## tetragonal Y-Ir-In compound Y3Ir2In (space group P4/mmm)
r2SCAN meta-GGA results
yttrium 4d occupation number per atom: 2.1
normalized first moment of the occupied Y 4d projected density of states about EF: -2.75 eV
iridium 5d occupation number per atom: 8.1
normalized first moment of the occupied Ir 5d projected density of states about EF: -2.75 eV
indium 5s occupation number per atom: 1.2
normalized first moment of the occupied In 5s projected density of states about EF: -5.61 eV

## monoclinic Mg-Ga-Al compound Mg3Ga4Al2 (space group C2/m)
r2SCAN meta-GGA results
gallium 4s occupation number per atom: 1.2
normalized first moment of the occupied Ga 4s projected density of states about EF: -6.72 eV
gallium 4p occupation number per atom: 2.8
normalized first moment of the occupied Ga 4p projected density of states about EF: -3.09 eV
aluminum 3p occupation number per atom: 2.2
normalized first moment of the occupied Al 3p projected density of states about EF: -4.15 eV

## monoclinic sodium calcium plutonium selenide (Na2CaPuSe4) (space group P2/m)
r²SCAN+rVV10 results
plutonium 6d occupation number per atom: 2.4
plutonium 5f occupation number per atom: 5.1
Pu 5f-band center vs. VBM (occupied states): -1.20 eV
selenium 4p occupation number per atom: 4.9
Se 4p-band center vs. VBM (occupied states): -1.49 eV

## monoclinic LiCeClF4 (space group C2/m)
r2SCAN meta-GGA results
cerium 5d occupation number per atom: 1.2
Ce 5d-band center vs. VBM (occupied states): -3.59 eV
cerium 4f occupation number per atom: 0.8
Ce 4f-band center vs. VBM (occupied states): -2.36 eV
chlorine 3p occupation number per atom: 5.3
Cl 3p-band center vs. VBM (occupied states): -0.87 eV

## LaBi3Te6 (space group P21/m)
r²SCAN+rVV10 results
tellurium 5s occupation number per atom: 1.8
Te 5s-band center vs. VBM (occupied states): -10.70 eV
tellurium 5p occupation number per atom: 4.4
Te 5p-band center vs. VBM (occupied states): -2.24 eV

## K2PO4 (space group P21/c)
r2SCAN meta-GGA results
potassium 3p occupation number per atom: 6.0
K 3p-band center vs. VBM (occupied states): -11.34 eV
phosphorus 3p occupation number per atom: 1.1
P 3p-band center vs. VBM (occupied states): -4.36 eV
oxygen 2p occupation number per atom: 4.9
O 2p-band center vs. VBM (occupied states): -2.45 eV

## Rb3AgNi2F9 (space group C2/m)
r²SCAN+U results
fluorine 2p occupation number per atom: 5.7
F 2p-band center vs. VBM (occupied states): -2.88 eV

## Sr2Au2Zn (space group C2/m)
r2SCAN meta-GGA results
gold 5d occupation number per atom: 9.8
normalized first moment of the occupied Au 5d projected density of states about EF: -4.75 eV
zinc 3d occupation number per atom: 10
normalized first moment of the occupied Zn 3d projected density of states about EF: -7.59 eV

## Na3LaMn3O3(AsO4)3 (space group P63/m)
r²SCAN+U results
lanthanum 5d occupation number per atom: 1.1
La 5d-band center vs. VBM (occupied states): -4.19 eV
lanthanum 4f occupation number per atom: 0.2
La 4f-band center vs. VBM (occupied states): -3.14 eV
manganese 3d occupation number per atom: 4.9
Mn 3d-band center vs. VBM (occupied states): -3.59 eV

## rhombohedral bismuth magnesium cobalt oxide (BiMgCo3O8) (space group R-3m)
r²SCAN+U results
oxygen 2p occupation number per atom: 5.0
O 2p-band center vs. VBM (occupied states): -3.67 eV

## hexagonal calcium zinc aluminum silicide (Ca3ZnAl3Si2) (space group P-62m)
r2SCAN meta-GGA results
zinc 3d occupation number per atom: 9.9
normalized first moment of the occupied Zn 3d projected density of states about EF: -7.82 eV
aluminum 3p occupation number per atom: 2.6
normalized first moment of the occupied Al 3p projected density of states about EF: -3.33 eV
silicon 3p occupation number per atom: 3.6
normalized first moment of the occupied Si 3p projected density of states about EF: -2.57 eV

## orthorhombic Ba-Ga compound Ba3Ga8 (space group Immm)
r2SCAN meta-GGA results
barium 5p occupation number per atom: 5.9
normalized first moment of the occupied Ba 5p projected density of states about EF: -13.61 eV
gallium 4s occupation number per atom: 1.2
normalized first moment of the occupied Ga 4s projected density of states about EF: -6.21 eV
gallium 4p occupation number per atom: 2.4
normalized first moment of the occupied Ga 4p projected density of states about EF: -2.55 eV